According to GGA-PBEsol, AgSnAs in C2 has a volume of 24 Å³/atom.
At the GGA-PBEsol level, CrCo in P-6m2 shows a volume of 11 Å³/atom.